DFT results

Crystal	Theory	Remark	Adsorption energy (negative if bound) [eV]	Formation energy (against Al(s), HBr(g), CH4(g) and H2(g)) [eV]
Al(CH3CH(CH2)CH3)Br2 adsorbed on the aluminum-terminated (110) surface of γ-phase TiAl	optB88-vdW//rev-vdW-DF2	the same calculation in rev-vdW-DF2 missed its lab check	-1.99	-1.84